Computed values

clean (10-10)-oriented AlN surface, F atom (bonded to B, and to Al of the surface; one of 2 alike) of intact adsorbed BF3, surface coverage 1.08 nm⁻²
functional: r2SCAN+rVV10
remark: at best metastable, as a reacted form is lower; a bond of the surface opens
r(F-B): 1.51 angstrom
adsorbate–surface F–Al bond length: 1.86 angstrom
height relative to the topmost heavy atom of the surface before adsorption: 1.9 angstrom